Simulation summary

According to transition-state theory on rev-vdW-DF2 with r2SCAN+rVV10's prefactor, a single Cl adatom on bare rutile TiO2(110) (remark: the same calculation in r2SCAN+rVV10 missed its lab check on barriers; depends on the slab's thickness) has a per-path rate constant for hopping in the direction with the second-lowest barrier at 25 °C of 0.00060 s⁻¹, a per-path rate constant for hopping in the direction with the second-lowest barrier at 100 °C of 0.83 s⁻¹, a per-path rate constant for hopping in the direction with the second-lowest barrier at 250 °C of 3200 s⁻¹ and a per-path rate constant for hopping in the direction with the second-lowest barrier at 400 °C of 310000 s⁻¹.

At the transition-state theory on PBEsol with r2SCAN+rVV10's prefactor level, W_1 on Ag(110) (remark: the same calculation in r2SCAN+rVV10 missed its lab check on barriers; the adatom is metastable, as it's lower once it enters or rearranges the surface) shows a per-path rate constant for hopping in the direction with the second-lowest barrier at 25 °C of 1.3e-15 s⁻¹, a per-path rate constant for hopping in the direction with the second-lowest barrier at 100 °C of 4e-10 s⁻¹, a per-path rate constant for hopping in the direction with the second-lowest barrier at 250 °C of 0.00070 s⁻¹ and a per-path rate constant for hopping in the direction with the second-lowest barrier at 400 °C of 2.0 s⁻¹.

According to transition-state theory on rev-vdW-DF2, a single Na adatom on clean GaN(10-10) (remark: the same calculation in r2SCAN+rVV10 missed its lab check on barriers; the prefactor is assumed, and may be tenfold off) has a per-path rate constant for hopping in the direction with the second-lowest barrier at 25 °C of 0.060 s⁻¹, a per-path rate constant for hopping in the direction with the second-lowest barrier at 100 °C of 49 s⁻¹, a per-path rate constant for hopping in the direction with the second-lowest barrier at 250 °C of 110000 s⁻¹ and a per-path rate constant for hopping in the direction with the second-lowest barrier at 400 °C of 8.7e+06 s⁻¹.

At the transition-state theory on r2SCAN+rVV10 level, a single Ga adatom on clean InAs(110) (remark: this method missed its lab check on barriers) shows a per-path rate constant for hopping in the direction with the second-lowest barrier at 25 °C of 22000 s⁻¹, a per-path rate constant for hopping in the direction with the second-lowest barrier at 100 °C of 840000 s⁻¹, a per-path rate constant for hopping in the direction with the second-lowest barrier at 250 °C of 5.5e+07 s⁻¹ and a per-path rate constant for hopping in the direction with the second-lowest barrier at 400 °C of 5.5e+08 s⁻¹.

According to transition-state theory on PBEsol with r2SCAN+rVV10's prefactor, a single W adatom on clean AlN(10-10) (remark: the same calculation in r2SCAN+rVV10 missed its lab check on barriers; assumes that the spin changes freely along the path) has a per-path rate constant for hopping in the direction with the second-lowest barrier at 25 °C of 5.2e-34 s⁻¹, a per-path rate constant for hopping in the direction with the second-lowest barrier at 100 °C of 1.2e-24 s⁻¹, a per-path rate constant for hopping in the direction with the second-lowest barrier at 250 °C of 5.9e-14 s⁻¹ and a per-path rate constant for hopping in the direction with the second-lowest barrier at 400 °C of 5e-08 s⁻¹.

At the transition-state theory on r2SCAN+rVV10 level, a single Ge adatom on Ge(100)-(2×1), with one H on each dimer atom (remark: this method missed its lab check on barriers; the program warned about an electronic state; the prefactor is assumed, and may be tenfold off) shows a per-path rate constant for hopping in the direction with the second-lowest barrier at 25 °C of 1.7e-11 s⁻¹, a per-path rate constant for hopping in the direction with the second-lowest barrier at 100 °C of 1.2e-06 s⁻¹, a per-path rate constant for hopping in the direction with the second-lowest barrier at 250 °C of 0.41 s⁻¹ and a per-path rate constant for hopping in the direction with the second-lowest barrier at 400 °C of 510 s⁻¹.

At the transition-state theory on r2SCAN+rVV10 level, a single Al adatom on Si(100)-(2×1), with one OH and one H on each dimer, and every OH on the same side of the row (remark: this method missed its lab check on barriers; the adatom is only metastable, as it can react with the surface; may depend on the cell and k-mesh) shows a per-path rate constant for hopping in the direction with the second-lowest barrier at 25 °C of 0.69 s⁻¹, a per-path rate constant for hopping in the direction with the second-lowest barrier at 100 °C of 310 s⁻¹, a per-path rate constant for hopping in the direction with the second-lowest barrier at 250 °C of 330000 s⁻¹ and a per-path rate constant for hopping in the direction with the second-lowest barrier at 400 °C of 1.6e+07 s⁻¹.